r2SCAN with HSE06 band edges run on Ba3Lu4O9 [#155], Zr_{Lu} center, site 6c at 0 0 0.28, in the growth that favours it most (remark: The perfect crystal gains by a distortion that a defect or a carrier set off in another calculation, so it is probably unstable at 0 K, and these numbers are for the undistorted form) finished: E_form (E_F at midgap) = -1.16 eV